Computed values

According to rev-vdW-DF2, NbReS4 (P-6m2) (at a pressure of 2 GPa) has a cell length a of 3.254 Å, a lattice parameter c of 11.56 Å, a density of 6.381 g/cm^3, a mean NN distance of 2.429 Å and a mean bond length between the Nb site and its 6 nearest neighbours of 2.458 Å.